Computed values

crystal  system  functional  remark  result
formation of [Cd(C2H7NO)(H2O)4]²⁺ from [Cd(H2O)7]²⁺ and C2H7NO with release of 3 H2O in aqueous solution  ligand, in any protonation state: ethanolamine  ωB97M-V/SMD//B3LYP-D4 with 12 explicit outer waters  this method missed its lab check; the method's mean absolute error on like measurements is 1.8 log units  log10 of the association constant at 25 °C 4.7; standard Gibbs free energy change for the reaction at 25 °C -26.9 kJ/mol
[Ga(NO3)(H2O)5]²⁺ + NO3⁻ = [Ga(NO3)2(H2O)4]⁺ + H2O (aqueous)  ligand, in any protonation state: nitrate  ωB97M-V/SMD//B3LYP-D4 with no outer waters  this method missed its lab check; the method's mean absolute error on like measurements is 8.1 log units  log10 of the association constant at 25 °C 1.7; standard Gibbs free energy change for the reaction at 25 °C -9.5 kJ/mol
displacement of 2 H2O from aqueous [La(H2O)9]³⁺ by one C5H7O2⁻ anion to form [La(C5H7O2)(H2O)7]²⁺  ligand, in any protonation state: acetylacetonate  PBE0-D3(BJ)/SMD//B3LYP-D4 with no outer waters  the same calculation in ωB97M-V/SMD missed its lab check; the method's mean absolute error on like measurements is 8.8 log units  log10 of the association constant at 25 °C 12.0
the aqueous equilibrium [Al(H2O)6]³⁺ + C2H4NO2⁻ ⇌ [Al(C2H4NO2)(H2O)4]²⁺ + 2 H2O  ligand, in any protonation state: acetohydroxamate  r²SCAN-D4/SMD//B3LYP-D4 with 12 explicit outer waters  the same calculation in ωB97M-V/SMD missed its lab check; the method's mean absolute error on like measurements is 1.9 log units  log10 of the association constant at 25 °C 8.8
displacement of one H2O from [Ru(H2O)6]²⁺(aq) by SO4²⁻(aq) to form [Ru(SO4)(H2O)5](aq)  ligand, in any protonation state: sulfate  r²SCAN-D4/SMD//B3LYP-D4 with 12 explicit outer waters  the same calculation in ωB97M-V/SMD missed its lab check; the method's mean absolute error on like measurements is 1.9 log units; a structure keeps a stray imaginary mode  log10 of the association constant at 25 °C 5.1
aqueous binding of C2H6O7P2²⁻ to [Cu(H2O)6]²⁺ yielding [Cu(C2H6O7P2)(H2O)3] + 3 H2O  ligand, in any protonation state: 1-hydroxyethane-1,1-diphosphonate  ωB97M-V/C-PCM//B3LYP-D4 with no outer waters  the same calculation in ωB97M-V/SMD missed its lab check  log10 of the association constant at 25 °C 24.0
the aqueous equilibrium [Co(H2O)6]³⁺ + C2H3N3 ⇌ [Co(C2H3N3)(H2O)5]³⁺ + H2O  ligand, in any protonation state: 1,2,4-triazole  ωB97M-V/SMD//B3LYP-D4 with 12 explicit outer waters plus a DLPNO-CCSD(T) correction found without them  the same calculation in ωB97M-V/SMD missed its lab check; the method's mean absolute error on like measurements is 2.3 log units  log10 of the association constant at 25 °C 7.3
addition of one C4H4NO2⁻ ligand to [Cu(H2O)4]⁺ in water to form neutral [Cu(C4H4NO2)(H2O)] with loss of 3 H2O  ligand, in any protonation state: succinimidate  LC-ωPBE-D3(BJ)/SMD//B3LYP-D4 with no outer waters  the same calculation in ωB97M-V/SMD missed its lab check; the method's mean absolute error on like measurements is 8.8 log units  log10 of the association constant at 25 °C 14.5
formation of [WF6]⁻ from [WF5(H2O)] and F⁻ in water with release of H2O  -  r²SCAN-D4/SMD//B3LYP-D4 with no outer waters  the same calculation in ωB97M-V/SMD missed its lab check; the method's mean absolute error on like measurements is 8.8 log units  log10 of the association constant at 25 °C 25.4
the aqueous equilibrium [ScF5(H2O)]²⁻ + F⁻ ⇌ [ScF6]³⁻ + H2O  -  r²SCAN-D4/SMD//B3LYP-D4 with 12 explicit outer waters  the same calculation in ωB97M-V/SMD missed its lab check; the method's mean absolute error on like measurements is 1.9 log units  log10 of the association constant at 25 °C -3.4
substitution equilibrium [Fe(H2O)6]³⁺ + Cl⁻ ⇄ [FeCl(H2O)5]²⁺ + H2O in aqueous medium  -  ωB97M-V/SMD//B3LYP-D4 with no outer waters  this method missed its lab check; the method's mean absolute error on like measurements is 8.1 log units  log10 of the association constant at 25 °C 14.5; standard Gibbs free energy change for the reaction at 25 °C -82.6 kJ/mol
aqueous equilibrium [Zr(H2O)8]⁴⁺ + Cl⁻ ⇌ [ZrCl(H2O)7]³⁺ + H2O  -  ωB97M-V/SMD//B3LYP-D4 with 12 explicit outer waters  this method missed its lab check; the method's mean absolute error on like measurements is 1.8 log units  log10 of the association constant at 25 °C 0.7; standard Gibbs free energy change for the reaction at 25 °C -3.9 kJ/mol
[MoF2(H2O)4]⁺(aq) + F⁻(aq) ⇌ [MoF3(H2O)3](aq) + H2O  -  r²SCAN-D4/SMD//B3LYP-D4 with 12 explicit outer waters  the same calculation in ωB97M-V/SMD missed its lab check; the method's mean absolute error on like measurements is 1.9 log units  log10 of the association constant at 25 °C 3.9
the aqueous equilibrium [Fe(H2O)6]²⁺ + C2H8N2 ⇌ [Fe(C2H8N2)(H2O)4]²⁺ + 2 H2O  ligand, in any protonation state: ethylenediamine  LC-ωPBE-D3(BJ)/SMD//B3LYP-D4 with no outer waters  the same calculation in ωB97M-V/SMD missed its lab check; the method's mean absolute error on like measurements is 8.8 log units  log10 of the association constant at 25 °C 12.7
[AuBr2(H2O)2]⁺(aq) + Br⁻(aq) ⇌ [AuBr3(H2O)](aq) + H2O  -  ωB97M-V/C-PCM//B3LYP-D4 with no outer waters  the same calculation in ωB97M-V/SMD missed its lab check  log10 of the association constant at 25 °C 19.5
[AuCl2(H2O)2]⁺(aq) + Cl⁻(aq) ⇌ [AuCl3(H2O)](aq) + H2O  -  r²SCAN-D4/SMD//B3LYP-D4 with 12 explicit outer waters  the same calculation in ωB97M-V/SMD missed its lab check; the method's mean absolute error on like measurements is 1.9 log units  log10 of the association constant at 25 °C 2.6